First-principles data

[HSE06+D3] LiAuS in Fddd: calculated smallest direct gap = 1.78 eV, D_calc = 7.39 g/cm^3, energy above the convex hull of competing phases = 4 meV/atom
[HSE06 hybrid DFT] HfPS2 in P-3m1: calculated smallest direct gap = 1.53 eV
[HSE06 hybrid DFT] Y4SrBa2O9 in R32: calculated smallest direct gap = 5.45 eV
[HSE06+D3] Cu3I2Cl in Cmc2_1: calculated smallest direct gap = 2.70 eV, D_calc = 5.57 g/cm^3, energy above the convex hull of competing phases = 14 meV/atom